First-principles data

| Compound | System | Method | Remark | Log10 of the net rate per site in s⁻¹, ignoring competing reactions (150 °C) | Log10 of the net rate per site in s⁻¹, ignoring competing reactions (250 °C) | Log10 of the net rate per site in s⁻¹, ignoring competing reactions (350 °C) |
|---|---|---|---|---|---|---|
| amorphous HfO₂ surface with an OH density of 6.7 nm⁻² | reaction O-H* + HfCl4 → O-HfCl3* + HCl at a full inhibitor layer of 1,2,4-triazole (bound by triazole + OH* → C2H2N3* + H2O; 4.2 per nm²), 1.19 nm² supercell, gas pressure 10 Pa | transition-state theory on r2SCAN+rVV10 | not checked against measurements; from a constrained structure, not a true saddle; one patch of a glass that a learned potential made; with estimated vibrations | -19.5 | -14.1 | -12.0 |